Crystal & Symmetry & System & Theory & Remark & Result \\
\hline
a-InGaZnO4 at a low density of 5.53 g/cm³ & - & O atom (bonded to 3 Ga; to 4 Ga without the defect; 2.17 Å from the defect) at an O vacancy with one H 4.3 Å away (charge +1; as H on metal; the missing O was bonded to 3 Ga and 1 Zn; the metals nearest to the vacant site are Ga at 2.1 Å, Zn at 2.2 Å, Ga at 2.4 Å, Ga at 2.5 Å and Ga at 3.1 Å) & r²SCAN & such values missed their lab check; a learned potential made the glass; the structure isn't a minimum in HSE06 & ¹⁷O C_Q 6.16 MHz; quadrupolar asymmetry 0.22 \\
AlN(10-10), with one NH2 on each top Al and one H on each top N & - & band of the antisymmetric N-H stretch of weakly hydrogen-bonded NH2 bonded to Hf (one mode per cell) at the reacting site before the step N-H* + N-Hf(NH2)3* → (N)2Hf(NH2)2* + NH3 (earlier: HfCl4 binds at N-H and loses Cl as HCl, then NH3 replaces the grafted group's Cl with NH2, releasing HCl (three times)), 0.9 nm² cell & r2SCAN+rVV10 & - & band position (harmonic approximation) 3537 cm⁻¹; harmonic band position after H → D exchange 2603 cm⁻¹ \\
hydroxylated wurtzite ZnO(10-10) bearing terminal OH, bridging OH and H2O at 3.0, 3.0 and 3.0 per nm² respectively & - & C atom (in C2H6In; bonded to 3 H and In; one of 2 alike) of the adsorbed product of the step O-H* + InMe3 → O-InMe2* + CH4, coverage 0.75 per nm² & HSE06 ΔSCF on r2SCAN+rVV10 geometries & not checked against measurements; the product may have lower forms & C 1s core-level shift (CLS) referenced to C with 3 H and one In as bonded neighbors in the free TMIn molecule -0.62 eV \\
Zn4SeS3 & P-43m, #215 & Pd in an interstitial position, an ordered alloy, with the pure elements as reservoirs & rev-vdW-DF2 with HSE06 band edges & a lower state may be missing; not checked against measurements & defect formation energy at mid-gap 1.79 eV; lowest-formation-energy charge state at midgap 0.00 e \\
reaction Mo(CH2CHCH2)Cp(CO)2* → MoCp(CO)2* + CH2CHCH2* on Mo(110) precovered with 11.4 O per nm² & - & 1.75 nm² cell & rev-vdW-DF2 & this method missed its lab check on clean surfaces' barriers; the layer has a lower arrangement that the search missed; the layer rearranges into a higher form than its reference, and a lower one may exist; the clean surface's value is doubtful & change in apparent activation energy relative to the clean surface, both measured from the gas phase 3.78 eV \\
Ru2Al3 & I4/mmm, #139 & Ar in an interstitial position, most stable site, Ar next to 2 Al and 4 Ru, host Al displaced off the lattice sites, Ar taken from Ar gas & r2SCAN+rVV10 on rescaled r2SCAN geometries & not checked against measurements; the small cell strains the interstitial, raising its energy & heat of solution without zero-point correction 11.01 eV; impurity solution energy after r2SCAN zero-point correction 11.05 eV \\
reaction RhO(EtCp)* → Rh(EtCp)* + O* on Rh(100) & - & - & RPBE//rev-vdW-DF2 & this method puts whole depositions too far uphill; a bond is so stretched that an adsorbate may be little more than its pieces & reaction energy at infinite separation of the adsorbed species -0.73 eV \\
reaction Ir(Me-amd)(CO)2* → Ir(CO)2* + Me-amd* on Ir(111) precovered with 15.5 Zn per nm² & - & 1.61 nm² cell, Me-amd: N,N'-dimethylacetamidinate & RPBE//rev-vdW-DF2 & DFT didn't follow the whole path; the reactant is unbound in this method, so this means little & transition-state energy relative to the adsorbed reactant 0.42 eV \\
amorphous Ga-Zn mixed oxide with a molar Ga-to-Zn ratio of 5:1 & - & Ga atom (bonded to 4 O; 2.40 Å from the defect) at interstitial H (charge -1; as a hydroxyl; nearest metals Ga at 2.3 Å, Ga at 2.4 Å, Ga at 2.6 Å, Ga at 2.7 Å and Zn at 3.1 Å) & LAK on r2SCAN geometries & such values missed their lab check; a learned potential made the glass; metals trap two of the electrons & gallium-71 quadrupolar coupling C_Q -34.9 MHz \\
WC (tungsten carbide) & P-6m2, #187 & Rh in an interstitial position & RPBE on r2SCAN geometries & not checked against measurements & dissolution energy of Rh, referenced to bulk Rh 10.29 eV \\
GaAs (F-43m) with Zr on 3.12% of the Ga sites (6.9×10²⁰ cm⁻³) & - & periodic array of neutral dopants, at the undoped r2SCAN lattice, no spin-orbit coupling & r²SCAN & not checked against measurements & calculated host bandgap before doping 0.926 eV \\
RuCp2 adsorbed on fluorinated MgO(111), with 13.1 bridging F per nm² & - & coverage 1.09 per nm², intact & r2SCAN+rVV10 & - & surface preparation energy (distortion to the adsorption geometry) 0.01 eV; deformation energy of the adsorbate 0.00 eV; interaction energy between the deformed adsorbate and the deformed surface -0.39 eV; nonlocal correlation contribution to the adsorption energy (dispersion) -0.30 eV \\
amorphous In-Ga-Zn oxide (In:Ga:Zn = 2:3:1) & - & O atom (bonded to 1 In and 3 Ga; to 1 In and 2 Ga without the defect; 2.55 Å from the defect) at an O vacancy with one H 5.5 Å away (charge +1; as H on metal; the missing O was bonded to 1 In and 2 Ga; the metals nearest to the vacant site are Ga at 1.8 Å, Ga at 2.1 Å, In at 2.3 Å, Ga at 2.8 Å and Ga at 3.3 Å) & r²SCAN & not checked against measurements; a learned potential made the glass; without the cell's charged background, about 0.2 eV higher per unit of positive charge; with the core hole its sign may differ & initial-state O 1s binding energy relative to the average for oxygen in the defect-free film 0.17 eV; initial-state O 1s core-level binding energy shift relative to the same atom in the defect-free structure 0.24 eV \\
single He atom inserted into amorphous Ta2N & - & in one cell, at the highest saddle of the easiest endless path, with nearby atoms Ta 1.90, Ta 2.00, Ta 2.30 Å away, without zero-point energy & RPBE on rescaled r2SCAN geometries & not checked against measurements; for H in metallic glasses such barriers are mostly above the measured ones; a learned potential made the glass & solution energy plus diffusion barrier per atom, from He gas 3.98 eV; diffusion barrier 2.66 eV \\
θ-alumina & C2/m, #12 & Sb in an interstitial position, in the lowest form on its migration path & HSE & not checked against measurements & algebraically smallest eigenvalue of Pij, the elastic dipole tensor, in the -1 charge state with EF at the valence-band edge (positive if the crystal expands) 20.5 eV; second-largest principal value of the elastic dipole tensor Pij at q = -1 with the Fermi level at the valence band edge (positive sign for expansion) 31.1 eV; maximum principal elastic dipole, charge -1, EF − E_VBM = 0 (positive for expansion) 66.5 eV \\
(Li, Ta)-codoped w-GaN with Li on 16.7% and Ta on 16.7% of cation sites & - & stress-free, one quasi-random Ga32Li8Ta8N48 cell, single domain & r2SCAN+rVV10 & this method missed its lab check; functionals disagree widely & piezoelectric modulus d33 8.9 pm/V; effective thin-film piezoelectric constant d33,f, clamped in plane, along c 6.05 pm/V \\